Calculated properties

crystal, case, method, remark, result
α-cristobalite SiO2(101) with 4.9 single silanols per nm², "etch step (*O)Si(CH3)3 + H2O(g) → *OH + Si(CH3)3(OH)(g) (H2O breaking the last Si-O back bond), 1.63 nm² cell", HSE06-D3(BJ)//r2SCAN+rVV10, r2SCAN+rVV10 missed its lab check on barriers, "E_act (adsorbed reactants → TS) 1.76 eV; ETS (relative to separated reactants) 1.13 eV; Ea,rev (from adsorbed products) 1.57 eV"
clean Si(001)-(2×1) surface with Ge as the topmost atomic layer, "reaction As (second layer) + Ge (top layer) → As (top layer) + Ge (second layer) (direct exchange between the top two layers; the two bonded atoms swap places directly, with no adatom or vacancy to help), 2.36 nm² simulation cell", r2SCAN+rVV10, not checked against measurements; its electronic state is in doubt, activation energy 1.50 eV; reverse reaction barrier 2.03 eV
bare copper(111), "reaction C2H5O* → C2H4O + H* at a full inhibitor layer of ethanol (bound by EtOH → C2H5O* + ½ H2; 4.7 per nm²), 1.48 nm² periodic slab model", r2SCAN+rVV10, this method missed its lab check on layers' densities and losses, activation barrier 1.10 eV; ΔE_rxn to the adsorbed products 0.74 eV; reaction energy including product desorption 1.18 eV; gaseous product desorption energy 0.44 eV
"fluorinated monoclinic HfO2(-111), with 18.3 F per nm²", "ligand transfer F* + HI → I* + HF, which hands I to a top Hf atom (originally bonded to 5 F and 3 O), 1.31 nm² cell", HSE06-D3(BJ)//r2SCAN+rVV10, "r2SCAN+rVV10 missed its lab check on barriers; a lower path may exist; the starting site has a lower form; the surface is metastable, as it has a lower form", "E(TS) − E(adsorbed state) 0.89 eV; ETS relative to the separated reactants 0.43 eV; reverse activation barrier relative to the adsorbed products 0.36 eV; highest overall barrier between any state and a later state, with the desorption step counted 0.89 eV"
amorphous Si3N4 with 4.3×10¹⁴ cm⁻² NH2 and 4.3×10¹⁴ cm⁻² NH, "reaction N-H* + SiH3(NiPr2) → N-SiH3* + HNiPr2 (SiH3(NiPr2) = (diisopropylamino)silane), 1.16 nm² periodic slab model", HSE06-D3(BJ)//r2SCAN+rVV10, r2SCAN+rVV10 missed its lab check on barriers; a lower path may exist; its edge-sharing tetrahedra may be unusually reactive; one patch of a glass that a learned potential made; the slab has a lower form, surface reaction barrier starting from the adsorbed state 1.19 eV; apparent activation energy relative to the separated reactants 0.37 eV
Cl-covered Si(110), "reaction PH3(g) + Cl* → PH2* + HCl(g) (exchange with a surface group; the two bonds swap partners) at a surface Si atom, 1.25 nm² cell", ωB97M-V//r2SCAN+rVV10, not checked against measurements; includes the strain of a crowded layer, "barrier height referenced to the adsorbed state 3.46 eV; TS energy vs. separated reactants 3.26 eV; Ea,rev (from adsorbed products) 2.95 eV; energetic span δE, max(Ej − Ei) with state j after state i, desorption included 3.46 eV"
Si0.5Ge0.5(100)-(2×1):Cl (1 Cl per dimer atom), "reaction AsH3 → AsH2* + H*, 1.22 nm² periodic slab model", optB88-vdW//r2SCAN+rVV10, r2SCAN+rVV10 missed its lab check on barriers; one random arrangement of the alloy, surface reaction barrier starting from the adsorbed state 1.58 eV; apparent activation energy relative to the separated reactants 1.38 eV
bare W(110), "reaction WCl4* → WCl3* + Cl* (further dissociation; following WCl5 → WCl4* + Cl*; the grafted W is bonded to four W of the surface), 1.13 nm² cell", r2SCAN+rVV10, not checked against measurements, activation energy 0.00 eV
hydrogen-passivated germanium (110) surface outside the reaction site, "reaction Si2H5* → SiH* + SiH4(g) (elimination from an adsorbed fragment; the group's SiH3 leaves with one of its own H atoms) at two bonded surface atoms (Ge-Si2H5 and Ge-H), 1.36 nm² simulation cell", RPBE//r2SCAN+rVV10, not checked against measurements, "activation energy 1.60 eV; Ea,rev (from adsorbed products) 0.05 eV; energetic span δE, max(Ej − Ei) with state j after state i, desorption included 1.60 eV"
Mo(110) with 0.9 F/nm² on the terrace, "etch step *MoO2 + *F → MoO2F(g) (the Mo is an adatom, and takes F from the terrace), in-plane supercell area: 1.12 nm2", RPBE//r2SCAN+rVV10, not checked against measurements, activation energy 0.41 eV; reverse activation barrier relative to the adsorbed products 0.18 eV
"hydroxylated anatase TiO2(001), with 4.7 terminal OH per nm²", "reaction O-H* + SiMe3(NMe2) → O-SiMe3* + HNMe2 (first ligand exchange), 1.28 nm² cell", HSE06-D3(BJ)//r2SCAN+rVV10, r2SCAN+rVV10 missed its lab check on barriers; a barrierless path may exist; a higher saddle may lie on the way; a lower path may exist; the saddle covers only a later part of the step, "barrier height with respect to an intermediate 0.86 eV; TS energy vs. separated reactants -0.48 eV; Ea,rev (from adsorbed products) 1.12 eV"
"unpassivated, adsorbate-free Ge(001) surface, 2×1", "reaction P (second layer) + Ge (top layer) → P (top layer) + Ge (second layer) (direct exchange between the top two layers; the two bonded atoms swap places directly, with no adatom or vacancy to help), 2.56 nm² simulation cell", RPBE//r2SCAN+rVV10, not checked against measurements; its electronic state is in doubt, "barrier height with respect to an intermediate 1.30 eV; reverse reaction barrier 1.34 eV; overall reaction barrier, maximum energy rise from any state to a subsequent state 1.35 eV"
clean (100)-oriented TiN surface, "reaction Ru(tmm)(CO)3 → Ru(tmm)(CO)2* + CO* (Ru(tmm)(CO)3 = tricarbonyl(trimethylenemethane)ruthenium) at a full inhibitor layer of pivalic acid (bound by tBuCOOH → C5H9O2* + ½ H2; 3.9 per nm²), 1.78 nm² periodic slab model", optB88-vdW//r2SCAN+rVV10, "not checked against measurements; from a constrained structure, not a true saddle; its electronic state is in doubt; the reference layer relaxed to a lower form", surface reaction barrier starting from the adsorbed state 5.91 eV
amorphous Al2O3 surface with an OH density of 7.2 nm⁻², "reaction C2H3O2* + H2 → AcOH + H* at a full inhibitor layer of acetic acid (bound by AcOH + OH* → C2H3O2* + H2O; 5.4 per nm²), 1.11 nm² periodic slab model", rev-vdW-DF2//r2SCAN+rVV10, r2SCAN+rVV10 missed its lab check on layers' densities and losses; one patch of a glass that a learned potential made; the reference surface relaxed to a lower form; the slab has a lower form, surface reaction barrier starting from the adsorbed state 1.35 eV; apparent activation energy relative to the separated reactants 1.26 eV; energy of the adsorbed products relative to the separated reactants 1.21 eV; ΔEr for non-interacting reactants going to non-interacting products 1.73 eV; gaseous product desorption energy 0.52 eV